Calculated properties

The (001) surface of La4SnBi2 [I-42d] (ending in 2 Bi over 2 La) was studied in r2SCAN+rVV10, where its workfunction equals 3.60 eV.
Within DFT (r2SCAN), a (100)-oriented surface of intermetallic La₂MgCo [C2/m, monoclinic] (terminated by a half-occupied layer of Mg, with La beneath) is found to have a workfunction of 3.19 eV.